Computed values

Au incorporated on the Ir sublattice (next to 1 Cr and 11 Ir) in CrIr₈ (I4/mmm) (on 1 of 24 sublattice sites) was studied in DFT-r2SCAN, where its density of states N(E) averaged over approximately EF ± 0.4 eV equals 0.809 states/eV per atom.

Within DFT-r2SCAN, Au₃GaY₄ (Cm) is found to have a density of states N(E) averaged over approximately EF ± 0.4 eV of 0.661 states/eV per atom, a shear modulus (VRH average) of 29.77 GPa, a polycrystalline Young's modulus (Hill) of 79.70 GPa, a highest Γ-point phonon frequency of the simulation cell of 178.2 cm-1, a Poisson's ratio (Voigt–Reuss–Hill average) of 0.339 and a vL (polycrystal) of 3.711 km/s.

Ca incorporated on the Y sublattice in hexagonal Ge₅Y₃ (P6̄2c) (on 1 of 12 sublattice sites) was studied in optB88-vdW, where its density of states N(E) averaged over approximately EF ± 0.4 eV equals 0.350 states/eV per atom.

Within DFT-r2SCAN, a neutral Te-on-Se antisite (site 6 of 6) in Hf2Se3Te (P3m1) (36-atom cell) is found to have a density of states N(E) averaged over approximately EF ± 0.4 eV of 0.172 states/eV per atom.

Within OFR2, PdS₂V (P6̄m2) is found to have a density of states N(E) averaged over approximately EF ± 0.4 eV of 0.620 states/eV per atom.

TaNb2MoS8 (P-6m2) was studied in DFT (LDA), where its density of states N(E) averaged over approximately EF ± 0.4 eV equals 0.543 states/eV per atom and its largest on-site spin moment equals 0.000 μ_B.

Si3C (P-1) was studied in DFT (LDA), where its density of states N(E) averaged over approximately EF ± 0.4 eV equals 0.211 states/eV per atom.

Al substituting for In in Mg3La3AuIn2 (P31m) (1 in 12) was studied in HSE12s, where its density of states N(E) averaged over approximately EF ± 0.4 eV equals 0.722 states/eV per atom.

A neutral Y-on-Co antisite in B₄Co₄TaY (P4/mmm) (40-site supercell) was studied in DFT-PBEsol, where its density of states N(E) averaged over approximately EF ± 0.4 eV equals 0.595 states/eV per atom.

Within WC, Ga incorporated on the Al sublattice (3-fold site) in Al₃Rh (P6₃/mmc) (on 1 of 24 sublattice sites) is found to have a density of states N(E) averaged over approximately EF ± 0.4 eV of 0.227 states/eV per atom.

Within r2SCAN+D3(BJ), AlCu₃Ti₂ (P6₃/mmc) is found to have a density of states N(E) averaged over approximately EF ± 0.4 eV of 0.631 states/eV per atom, a spin polarisation near the Fermi level of 11.79 % and a largest on-site spin moment of 1.199 μ_B.

Within r2SCAN+SOC, Ba2Ag3In6 (P31m) is found to have a density of states N(E) averaged over approximately EF ± 0.4 eV of 0.471 states/eV per atom.